{"compound": "Sc2Ni2Sn", "space_group": "P4/mbm", "method": "r2SCAN", "plasma frequency [eV]": 4.32, "√⟨v_F²⟩ [×10⁵ m/s]": 4.17, "interconnect figure of merit ρλ [×10⁻¹⁶ Ω m²]": 12.5, "plasma frequency along the direction where it is lowest [eV]": 3.15, "ħω_p (max) [eV]": 6.00, "product of resistivity and electron mean free path along the most favourable axis [×10⁻¹⁶ Ω m²]": 7.59}
{"compound": "Sr2Au2Pb", "space_group": "Cmmm", "method": "r2SCAN", "Sr-4d N(E_F) per eV per Sr atom": 0.39, "Au-5d N(E_F) per eV per Au atom": 0.053, "Pb-6s N(E_F) per eV per Pb atom": 0.032, "Pb-6p N(E_F) per eV per Pb atom": 0.91}